{"compound": "C5H9NO3S", "space_group": "P1", "method": "r²SCAN+D3(BJ)", "lowest Γ-point phonon frequency excluding acoustic modes (imaginary reported as negative) [cm-1]": 76.25}
{"compound": "MgPb3S4", "space_group": "Pmm2", "method": "PET-OMat-S (machine-learned potential)", "lowest Γ-point phonon frequency excluding acoustic modes (imaginary reported as negative) [cm-1]": 31.73}
{"compound": "Bi3Al2Ga", "space_group": "P3m1", "method": "optPBE-vdW", "lowest Γ-point phonon frequency excluding acoustic modes (imaginary reported as negative) [cm-1]": 22.81}
{"compound": "Li3La3Sb4", "space_group": "I-43d", "method": "PET-OMat-S (machine-learned potential)", "lowest Γ-point phonon frequency excluding acoustic modes (imaginary reported as negative) [cm-1]": 56.91}
{"compound": "MgCd3Zn2Te6", "space_group": "P3m1", "method": "r²SCAN", "lowest Γ-point phonon frequency excluding acoustic modes (imaginary reported as negative) [cm-1]": 19.98}
{"compound": "InBi", "space_group": "P4/nmm", "method": "GGA-PBEsol", "lowest Γ-point phonon frequency excluding acoustic modes (imaginary reported as negative) [cm-1]": 43.94}
{"compound": "Fe2WV2", "space_group": "R-3m", "method": "MACE-MPA-0 (machine-learned potential)", "lowest Γ-point phonon frequency excluding acoustic modes (imaginary reported as negative) [cm-1]": 137.3}
{"compound": "Mo5Al", "space_group": "Cmmm", "method": "HSE06", "lowest Γ-point phonon frequency excluding acoustic modes (imaginary reported as negative) [cm-1]": 161.3}
{"compound": "Pt2Co3Si5", "space_group": "P4/mmm", "method": "PET-OMat-S (machine-learned potential)", "lowest Γ-point phonon frequency excluding acoustic modes (imaginary reported as negative) [cm-1]": -56.88}
{"compound": "C34H20F4O2", "space_group": "P-1", "system": "at 4.5 GPa", "method": "r²SCAN+D3(BJ)", "lowest Γ-point phonon frequency excluding acoustic modes (imaginary reported as negative) [cm-1]": 72.26}
{"compound": "LaMg2Sr", "space_group": "Fm-3m", "method": "PET-OMat-S (machine-learned potential)", "lowest Γ-point phonon frequency excluding acoustic modes (imaginary reported as negative) [cm-1]": 102.5}
{"compound": "Al5Co2Ta", "space_group": "I4/mmm", "method": "EAM (force field)", "remark": "doubtful: it relaxed to a cell whose proportions differ from the given one's by over 8%", "lowest Γ-point phonon frequency excluding acoustic modes (imaginary reported as negative) [cm-1]": 92.45}
{"compound": "VCrCo6", "space_group": "P-6m2", "method": "GGA-PBEsol", "lowest Γ-point phonon frequency excluding acoustic modes (imaginary reported as negative) [cm-1]": 163.2}
{"compound": "Al2AgS4", "space_group": "P-42m", "method": "GGA-PBEsol", "lowest Γ-point phonon frequency excluding acoustic modes (imaginary reported as negative) [cm-1]": 73.64}
{"compound": "NbVCrN3", "space_group": "I4mm", "method": "SevenNet-0 (machine-learned potential)", "remark": "doubtful: it relaxed to a cell whose proportions differ from the given one's by over 8%", "lowest Γ-point phonon frequency excluding acoustic modes (imaginary reported as negative) [cm-1]": 68.29}
{"compound": "CuOsLa2Si4", "space_group": "Amm2", "method": "SevenNet-0 (machine-learned potential)", "lowest Γ-point phonon frequency excluding acoustic modes (imaginary reported as negative) [cm-1]": 55.61}
{"compound": "Ga2Pu", "space_group": "P6/mmm", "method": "MACE-MPA-0 (machine-learned potential)", "lowest Γ-point phonon frequency excluding acoustic modes (imaginary reported as negative) [cm-1]": 69.34}
{"compound": "Pt2Pb3Se3Te2", "space_group": "R-3m", "method": "PET-OMat-S (machine-learned potential)", "lowest Γ-point phonon frequency excluding acoustic modes (imaginary reported as negative) [cm-1]": 30.76}
{"compound": "AgLiGeN2", "space_group": "P-4m2", "method": "GGA-PBEsol", "lowest Γ-point phonon frequency excluding acoustic modes (imaginary reported as negative) [cm-1]": 14.49}
{"compound": "GaNi7", "space_group": "I4/mmm", "method": "GGA-PBEsol", "lowest Γ-point phonon frequency excluding acoustic modes (imaginary reported as negative) [cm-1]": 149.1}
{"compound": "CdSr2O2I2", "space_group": "C2/m", "method": "rVV10", "lowest Γ-point phonon frequency excluding acoustic modes (imaginary reported as negative) [cm-1]": 53.25}
{"compound": "GaB5N3Sb3", "space_group": "Cm", "method": "PET-OMAD-S (machine-learned potential)", "lowest Γ-point phonon frequency excluding acoustic modes (imaginary reported as negative) [cm-1]": -51.77}
{"compound": "AlScY2O6", "space_group": "R-3", "system": "uniaxial strain ε = +0.8% along [0001]", "method": "GGA-PBEsol", "lowest Γ-point phonon frequency excluding acoustic modes (imaginary reported as negative) [cm-1]": 119.1, "mean high-frequency relative permittivity": 4.493, "polarization-averaged long-wavelength refractive index": 2.120, "linear birefringence (e-ray index minus o-ray index)": -0.130}
{"compound": "V2TaC2", "space_group": "P6_3/mmc", "method": "PET-OMat-S (machine-learned potential)", "lowest Γ-point phonon frequency excluding acoustic modes (imaginary reported as negative) [cm-1]": -68.91}
{"compound": "Ag2SnBi", "space_group": "P3m1", "method": "SevenNet-l3i5 (machine-learned potential)", "lowest Γ-point phonon frequency excluding acoustic modes (imaginary reported as negative) [cm-1]": 18.35}
{"compound": "PbNiBr6", "space_group": "R-3", "method": "optB88-vdW", "lowest Γ-point phonon frequency excluding acoustic modes (imaginary reported as negative) [cm-1]": 40.65}
{"compound": "LiIn3P2Te2", "space_group": "P-4m2", "method": "SevenNet-l3i5 (machine-learned potential)", "lowest Γ-point phonon frequency excluding acoustic modes (imaginary reported as negative) [cm-1]": 40.90}
{"compound": "Ag2Co4MoTi", "space_group": "P-4m2", "method": "MACE-MPA-0 (machine-learned potential)", "lowest Γ-point phonon frequency excluding acoustic modes (imaginary reported as negative) [cm-1]": 88.58}
{"compound": "GaAl5N5As", "space_group": "P1", "method": "GGA-PBEsol", "lowest Γ-point phonon frequency excluding acoustic modes (imaginary reported as negative) [cm-1]": 157.7}
{"compound": "Ni6FeCo2", "space_group": "C2/m", "method": "EAM (force field)", "lowest Γ-point phonon frequency excluding acoustic modes (imaginary reported as negative) [cm-1]": 115.3}
{"compound": "Al6CoWTi", "space_group": "P2", "method": "PET-OMat-S (machine-learned potential)", "lowest Γ-point phonon frequency excluding acoustic modes (imaginary reported as negative) [cm-1]": -85.65}
{"compound": "Hf2Li4Se5S", "space_group": "Pm", "method": "PET-OMat-S (machine-learned potential)", "lowest Γ-point phonon frequency excluding acoustic modes (imaginary reported as negative) [cm-1]": 39.58}